low-density amorphous InGaZnO4 (mass density 5.53 g/cm³) containing an H_i defect, total charge -1, r(Ga–H) = 1.56 Å, r(H···O) = 2.28 Å to the nearest O / r2SCAN meta-GGA (remark: a learned potential made the glass; this method's wavenumbers just missed their lab check) / wavenumber of the stiffest harmonic H mode: 1954 cm^-1 / Bader charge of the hydrogen atom: -0.44 e
GaP, substitutional vanadium impurity at the Ga site, neutral defect with 2 unpaired electrons, concentration 1 × 10²⁰ cm⁻³ / PBEsol (partly with r2SCAN force constants) + T-matrix and Boltzmann transport (remark: the same calculation in r2SCAN missed its lab check; leaves out scattering by the defect's spin or reorientation; from a small supercell, whose images affect the defect strongly) / phonon thermal conductivity at 300 K with mean free paths limited to 20 nm by boundary scattering: 7.11 W/mK / phonon thermal conductivity at 300 K with mean free paths limited to 100 nm by boundary scattering: 16.5 W/mK / phonon thermal conductivity at 300 K with mean free paths limited to 1000 nm by boundary scattering: 34.7 W/mK
unsupported 5-cation-layer (111) slab cleaved from ferroelectric o-Hf0.5Zr0.5O2 (Pca21), [001] polar axis, Hf and Zr on alternating atomic planes, H2O adsorbed on both surfaces at 5 per 45 Å² each / r2SCAN+rVV10 (remark: this method missed its lab check; includes the effect of the field from its faces' net charge) / adsorption energy per H2O relative to the bare film (negative if favorable): -1.189 eV
quartz (SiO2) (#154), B–Ge defect pair (B_Si–Ge_Si), charge 0, spin 1/2, about C1 symmetry, nucleus: Si with 4 O at 1.61 to 1.62 Å, 4.35 Å from the atom with the most spin / HSE06 hybrid DFT / spin density integrated over the atom's Voronoi cell: 0.000 electrons